Crystal, Symmetry, Case, Functional, Remark, Highest optical phonon frequency at Γ [cm-1]
ZrGe, Cmcm, biaxially strained by -1.5% in the (001) plane, HSE12, without LO-TO splitting, 265
MgCdZn₂Te₄, P4̄m2, -, r²SCAN, without LO-TO splitting, 285
NiAsTe, Pmn2₁, with the lattice vectors of NiAsSe, SevenNet-l3i5 (machine-learned potential), without LO-TO splitting, 307
Zr₂Ni₂Sn, Cmmm, -, HSE06, without LO-TO splitting, 251
Hg2Ge2Bi3As, C2, -, PBEsol, without LO-TO splitting, 221
Mn₂CoGe, F4̄3m, under uniaxial strain of -0.75% in the [001] direction, r²SCAN, without LO-TO splitting, 272
HfNI, P4/nmm, with the lattice vectors of ThNI, rVV10, without LO-TO splitting, 512
GeSe2, I41/amd, -, HSE06, without LO-TO splitting, 167
RbNa₂H₃, Immm, under uniaxial strain of +0.75% in the [001] direction, PET-MAD-S 1.6 (machine-learned potential), without LO-TO splitting, 888
Zn₂NiSi, P6₃/mmc, -, PBEsol, without LO-TO splitting, 365
Zr₄Hf₃TiGe₄, I4̄2m, -, PBEsol, without LO-TO splitting, 277
KNaHgTe₂, I4̄m2, -, WC, without LO-TO splitting, 213